| compound | space group | case | theory | remark | change in unrelaxed cleavage energy per Al atom with respect to the pristine crystal [eV] | critical stress σc for rigid cleavage, estimated at the r²SCAN peak-stress opening [GPa] | peak traction change Δσ_max/σ_max,0 relative to the pure crystal (estimated at the r²SCAN peak opening) [%] |
|---|---|---|---|---|---|---|---|
| Ir | Fm-3m | cleavage along a (111) plane doped with Al at Ir sites, aluminum sheet concentration 3.91/nm², equivalent to 1 in every 4 primitive planar cells, neutral supercell, split at an interlayer distance of 2.22 Å | PBEsol on rescaled r2SCAN geometries | not checked against measurements | -0.08 | 42.7 | -4.5 |